{"formula": "Al2Mo2Ti3C3", "sg": "R3m, rhombohedral", "xc": "GAM", "N(E) within ~0.4 eV of EF [states/eV per atom]": 0.457}